Computed values

amorphous InGaZnO4 of low density (4.75 g/cm³), Zn atom (bonded to 3 O; 3.21 Å from the defect) at an O vacancy (charge 0; the missing O was bonded to 1 In and 2 Ga; nearest metals Ga at 1.5 Å, In at 1.9 Å, Ga at 2.7 Å, Zn at 3.2 Å and Zn at 3.3 Å) by LAK on r2SCAN geometries (remark: such values missed their lab check; a learned potential made the glass) -> ⁶⁷Zn C_Q 52.7 MHz